Simulation summary

r2SCAN+rVV10 predicts that tin monosulfide (SnS) (P4/nmm, no. 129) has a mean Sn Bader volume of 25.2 Å^3 and a mean S Bader volume of 25.9 Å^3. r2SCAN meta-GGA predicts that Bi14Mo5O36 (C2, no. 5) has a mean Bi Bader volume of 18.9 Å^3, a mean Mo Bader volume of 10.0 Å^3 and a mean O Bader volume of 14.4 Å^3. r2SCAN meta-GGA predicts that Y3RhPd2InSn2 (Amm2) has a mean Y Bader volume of 15.6 Å^3, a mean Rh Bader volume of 21.7 Å^3, a mean Pd Bader volume of 26.0 Å^3, a mean In Bader volume of 23.4 Å^3 and a mean Sn Bader volume of 24.6 Å^3. r2SCAN+rVV10 gives Tl3CeTe3 (P2_1/m, no. 11) a mean Tl Bader volume of 36.5 Å^3, a mean Ce Bader volume of 23.0 Å^3 and a mean Te Bader volume of 43.6 Å^3. r2SCAN+U gives AgCo(SO4)2 (P-1, no. 2) a mean Ag Bader volume of 19.5 Å^3, a mean Co Bader volume of 7.5 Å^3, a mean S Bader volume of 3.4 Å^3 and a mean O Bader volume of 13.2 Å^3. r2SCAN+U predicts that CsTiF4 (P4/nmm, no. 129) has a mean Cs Bader volume of 33.3 Å^3, a mean Ti Bader volume of 8.1 Å^3 and a mean F Bader volume of 15.4 Å^3. r2SCAN meta-GGA predicts that Cs2Li2GeO4 (P-1, no. 2) has a mean Cs Bader volume of 32.8 Å^3, a mean Li Bader volume of 3.0 Å^3, a mean Ge Bader volume of 8.2 Å^3 and a mean O Bader volume of 17.7 Å^3. r2SCAN meta-GGA gives Mg5Rh6In (Immm) a mean Mg Bader volume of 5.2 Å^3, a mean Rh Bader volume of 23.2 Å^3 and a mean In Bader volume of 15.4 Å^3. r2SCAN meta-GGA gives silver indium diphosphate (AgInP2O7) (P2_1/c, no. 14) a mean Ag Bader volume of 20.6 Å^3, a mean In Bader volume of 11.2 Å^3, a mean P Bader volume of 2.8 Å^3 and a mean O Bader volume of 15.0 Å^3. r2SCAN+U+rVV10 gives Ag2CuPdCl6 (P1) a mean Ag Bader volume of 19.5 Å^3, a mean Cu Bader volume of 11.8 Å^3, a mean Pd Bader volume of 18.1 Å^3 and a mean Cl Bader volume of 25.7 Å^3. r2SCAN meta-GGA predicts that Ti6NbIn3 (P21/m) has a mean Ti Bader volume of 14.0 Å^3, a mean Nb Bader volume of 23.3 Å^3 and a mean In Bader volume of 25.9 Å^3. r2SCAN meta-GGA gives Y4Ge7 (C222_1, no. 20) a mean Y Bader volume of 16.3 Å^3 and a mean Ge Bader volume of 24.2 Å^3. r2SCAN meta-GGA predicts that Ba2Cu2NpS5 (C2/m, no. 12) has a mean Ba Bader volume of 25.9 Å^3, a mean Cu Bader volume of 13.4 Å^3, a mean Np Bader volume of 18.9 Å^3 and a mean S Bader volume of 27.2 Å^3. r2SCAN meta-GGA predicts that Sc5Ag4Au (P4/mmm, no. 123) has a mean Sc Bader volume of 11.9 Å^3, a mean Ag Bader volume of 27.5 Å^3 and a mean Au Bader volume of 28.7 Å^3. r2SCAN meta-GGA predicts that Au3SbS3 (R3c, no. 161) has a mean Au Bader volume of 24.4 Å^3, a mean Sb Bader volume of 22.5 Å^3 and a mean S Bader volume of 21.5 Å^3. r2SCAN meta-GGA predicts that Ca3Pd2Au2 (C2/m) has a mean Ca Bader volume of 14.0 Å^3, a mean Pd Bader volume of 26.2 Å^3 and a mean Au Bader volume of 30.5 Å^3. r2SCAN meta-GGA gives VWIr6 (P4/mmm, no. 123) a mean V Bader volume of 8.6 Å^3, a mean W Bader volume of 11.8 Å^3 and a mean Ir Bader volume of 15.5 Å^3. r2SCAN meta-GGA predicts that Ca2TiIr4Ge3 (P-4m2, no. 115) has a mean Ca Bader volume of 13.0 Å^3, a mean Ti Bader volume of 10.6 Å^3, a mean Ir Bader volume of 24.2 Å^3 and a mean Ge Bader volume of 15.8 Å^3. r2SCAN meta-GGA gives YCuBC (P4/nmm, no. 129) a mean Y Bader volume of 13.3 Å^3, a mean Cu Bader volume of 12.8 Å^3, a mean B Bader volume of 7.7 Å^3 and a mean C Bader volume of 16.6 Å^3. r2SCAN meta-GGA predicts that VFeCoGe (F-43m) has a mean V Bader volume of 9.4 Å^3, a mean Fe Bader volume of 11.8 Å^3, a mean Co Bader volume of 11.6 Å^3 and a mean Ge Bader volume of 13.9 Å^3. r2SCAN meta-GGA predicts that TaMn2B4 (Immm, no. 71) has a mean Ta Bader volume of 10.7 Å^3, a mean Mn Bader volume of 9.3 Å^3 and a mean B Bader volume of 8.1 Å^3. r2SCAN meta-GGA predicts that Mo2Fe3Co (P63/mmc) has a mean Mo Bader volume of 15.4 Å^3, a mean Fe Bader volume of 11.4 Å^3 and a mean Co Bader volume of 12.0 Å^3. r2SCAN meta-GGA predicts that HfTa6Mo2 (C2/m, no. 12) has a mean Hf Bader volume of 15.1 Å^3, a mean Ta Bader volume of 17.9 Å^3 and a mean Mo Bader volume of 19.0 Å^3. r2SCAN+rVV10 gives magnesium telluromolybdate (MgMoTeO6) (P2_12_12, no. 18) a mean Mg Bader volume of 4.9 Å^3, a mean Mo Bader volume of 10.1 Å^3, a mean Te Bader volume of 15.3 Å^3 and a mean O Bader volume of 14.3 Å^3. r2SCAN+U+rVV10 gives Cu2CoCl5 (Cm, no. 8) a mean Cu Bader volume of 13.0 Å^3, a mean Co Bader volume of 11.0 Å^3 and a mean Cl Bader volume of 27.0 Å^3. r2SCAN meta-GGA gives Y3MgN (R-3c, no. 167) a mean Y Bader volume of 21.1 Å^3, a mean Mg Bader volume of 35.6 Å^3 and a mean N Bader volume of 16.9 Å^3. r2SCAN+rVV10 predicts that La5AsTe5 (C2/m, no. 12) has a mean La Bader volume of 24.0 Å^3, a mean As Bader volume of 37.9 Å^3 and a mean Te Bader volume of 46.4 Å^3. r2SCAN meta-GGA predicts that AuSb (P63/mmc) has a mean Au Bader volume of 22.5 Å^3 and a mean Sb Bader volume of 24.9 Å^3. r2SCAN meta-GGA predicts that WFeCo (Imma, no. 74) has a mean W Bader volume of 15.7 Å^3, a mean Fe Bader volume of 10.6 Å^3 and a mean Co Bader volume of 11.1 Å^3. r2SCAN+rVV10 gives Cs2La2HfS6 (C2/m, no. 12) a mean Cs Bader volume of 38.0 Å^3, a mean La Bader volume of 21.4 Å^3, a mean Hf Bader volume of 12.6 Å^3 and a mean S Bader volume of 33.7 Å^3. r2SCAN+rVV10 gives LiSr2InI6 (R3, no. 146) a mean Li Bader volume of 4.4 Å^3, a mean Sr Bader volume of 20.8 Å^3, a mean In Bader volume of 31.6 Å^3 and a mean I Bader volume of 55.5 Å^3. r2SCAN meta-GGA gives Zr2RuZn (P4/mmm, no. 123) a mean Zr Bader volume of 14.6 Å^3, a mean Ru Bader volume of 22.7 Å^3 and a mean Zn Bader volume of 19.5 Å^3.